Computed values

crystal  symmetry  case  theory  surface energy γ [J m⁻²]
monoclinic Al₃₈VN₃₉(001) slab  Cm  -  r2SCAN meta-GGA  2.1
MgTiPd2  Fm-3m  (221) surface  r2SCAN meta-GGA  1.5
orthorhombic TiFeCo(121) slab  Imma  -  r2SCAN meta-GGA  2.5
Ca2MgTeSe2  Immm  (001) surface  r²SCAN+rVV10  0.5
orthorhombic Sc₂NiAs(102) slab  Pmc2₁  spin-unpolarized  r2SCAN meta-GGA  1.2
C15 HfW₂(210) slab  -  -  r2SCAN meta-GGA  3.4
tetragonal HfZr₂N₄(101) slab  I4̄2d  -  r2SCAN meta-GGA  2.2
RbTlTi2O5  Cm  (111) surface  r2SCAN meta-GGA  0.5
Sc7HfW11SbO48  P1  (010) surface  r2SCAN meta-GGA  0.4
tetragonal La₁₂Cu₁₁Sb₁₆(101) slab  P4̄  -  r2SCAN meta-GGA  1.0
rhombohedral CoZn₃Ga(415̄0) slab  R3̄m  spin-unpolarized  r2SCAN meta-GGA  1.4
orthorhombic NiZnAs(010) slab  Pnma  spin-unpolarized  r2SCAN meta-GGA  0.8
cubic neodymium oxide (Nd₂O₃)  Ia3̄  (111) surface  r2SCAN meta-GGA  0.9
cubic UTa₃(111) slab  Fm3̄m  -  r²SCAN+rVV10  2.7
orthorhombic strontium orthosilicate (Sr₂SiO₄)  Pnma  (301) surface  r2SCAN meta-GGA  1.0
orthorhombic NiGaSn(311) slab  Cmce  spin-unpolarized  r2SCAN meta-GGA  0.8